DFT results

According to r2SCAN+rVV10, CsAgMgTe$_2$ (space group I-4m2) has a cell volume per atom of 32.9 Å³ per atom.
According to r2SCAN, from the optical spectrum, LiCu2Ge (space group Fm-3m) has a free-carrier plasma frequency ω$_p$ of 7.70 eV.
At the crystal optics for second-harmonic generation (r2SCAN's bands, shifted to HSE06's gap) level, TlNbV$_2$O$_8$ (space group Pc) (wavelength: 1064) shows a SHG walk-off angle (best PM direction, 1064 nm fundamental) of 7.4 deg, a birefringence value (Δn) at λ = 1064 nm of 0.234 and a shortest wavelength generated by phase-matched frequency doubling of 366 nm.
According to r2SCAN+D4, BiBrCl$_2$ (space group Immm) has an effective hole mass m$_h$* along the direction of smallest mass of 0.13 mₑ, a maximum eigenvalue of the hole effective-mass tensor of 6.53 mₑ, a splitting between the top two valence bands at the VBM of 0.68 eV and a hole effective mass averaged in the layer plane of 0.25 mₑ.